| crystal | space group | functional | result |
|---|---|---|---|
| Ba2AgSi3 | Fmmm, No. 69 | r2SCAN | ω_p 0.99 eV; root-mean-square Fermi velocity 2.34 ×10⁵ m/s; product of resistivity and mean free path 137 ×10⁻¹⁶ Ω m²; minimum plasma frequency 0.81 eV; maximum plasma frequency 1.26 eV; ρλ product along the best axis 92.0 ×10⁻¹⁶ Ω m² |
| SrAg6Al6 | Immm, No. 71 | r2SCAN | ω_p 4.48 eV; root-mean-square Fermi velocity 7.61 ×10⁵ m/s; product of resistivity and mean free path 19.7 ×10⁻¹⁶ Ω m²; minimum plasma frequency 4.37 eV; maximum plasma frequency 4.61 eV; ρλ product along the best axis 18.8 ×10⁻¹⁶ Ω m² |
| Ba8IrAu2 | C2/m, No. 12 | r2SCAN | ω_p 1.93 eV; root-mean-square Fermi velocity 3.38 ×10⁵ m/s; product of resistivity and mean free path 48.2 ×10⁻¹⁶ Ω m²; minimum plasma frequency 1.78 eV; maximum plasma frequency 2.13 eV; ρλ product along the best axis 38.6 ×10⁻¹⁶ Ω m² |
| BaLaCo4As4 | P4/mmm, No. 123 | r2SCAN | ω_p 3.31 eV; root-mean-square Fermi velocity 3.74 ×10⁵ m/s; product of resistivity and mean free path 17.8 ×10⁻¹⁶ Ω m²; minimum plasma frequency 1.70 eV; maximum plasma frequency 3.88 eV; ρλ product along the best axis 13.4 ×10⁻¹⁶ Ω m² |
| Ti2MoNi | Fm-3m, No. 225 | r2SCAN | ω_p 3.51 eV; root-mean-square Fermi velocity 3.71 ×10⁵ m/s; product of resistivity and mean free path 15.8 ×10⁻¹⁶ Ω m² |
| Sr2Zn3Ga5 | P-4m2, No. 115 | r2SCAN | ω_p 5.54 eV; root-mean-square Fermi velocity 8.89 ×10⁵ m/s; product of resistivity and mean free path 14.8 ×10⁻¹⁶ Ω m²; minimum plasma frequency 4.03 eV; maximum plasma frequency 6.16 eV; ρλ product along the best axis 12.0 ×10⁻¹⁶ Ω m² |
| Cu2PtSi | Imm2, No. 44 | r2SCAN | ω_p 5.88 eV; root-mean-square Fermi velocity 6.66 ×10⁵ m/s; product of resistivity and mean free path 10.1 ×10⁻¹⁶ Ω m²; minimum plasma frequency 5.76 eV; maximum plasma frequency 6.03 eV; ρλ product along the best axis 9.89 ×10⁻¹⁶ Ω m² |
| Co5Ir4 | I4/mmm | r2SCAN | ω_p 5.59 eV; root-mean-square Fermi velocity 3.74 ×10⁵ m/s; product of resistivity and mean free path 6.54 ×10⁻¹⁶ Ω m²; minimum plasma frequency 5.46 eV; maximum plasma frequency 5.85 eV; ρλ product along the best axis 5.68 ×10⁻¹⁶ Ω m² |
| TiRh2P12 | C2/c, No. 15 | r2SCAN | ω_p 1.68 eV; root-mean-square Fermi velocity 3.42 ×10⁵ m/s; product of resistivity and mean free path 64.2 ×10⁻¹⁶ Ω m²; minimum plasma frequency 1.38 eV; maximum plasma frequency 1.98 eV; ρλ product along the best axis 44.7 ×10⁻¹⁶ Ω m² |
| Sc3Pt12Al | P4/mmm, No. 123 | r2SCAN | ω_p 3.90 eV; root-mean-square Fermi velocity 3.66 ×10⁵ m/s; product of resistivity and mean free path 12.9 ×10⁻¹⁶ Ω m²; minimum plasma frequency 3.04 eV; maximum plasma frequency 4.27 eV; ρλ product along the best axis 11.0 ×10⁻¹⁶ Ω m² |
| Zr5Pb3As | P6_3/mcm, No. 193 | r2SCAN | ω_p 2.71 eV; root-mean-square Fermi velocity 3.78 ×10⁵ m/s; product of resistivity and mean free path 26.3 ×10⁻¹⁶ Ω m²; minimum plasma frequency 2.36 eV; maximum plasma frequency 3.29 eV; ρλ product along the best axis 18.6 ×10⁻¹⁶ Ω m² |
| Ba2ZnIn3Al4 | P-4m2 | r2SCAN | ω_p 3.67 eV; root-mean-square Fermi velocity 7.07 ×10⁵ m/s; product of resistivity and mean free path 28.3 ×10⁻¹⁶ Ω m²; minimum plasma frequency 1.91 eV; maximum plasma frequency 4.28 eV; ρλ product along the best axis 21.7 ×10⁻¹⁶ Ω m² |